Compound & Symmetry & Theory & Total magnetic moment per atom [μB per atom] \\
\hline
BeB$_2$O$_4$ & Cc & HSE06 hybrid DFT & 0.00 \\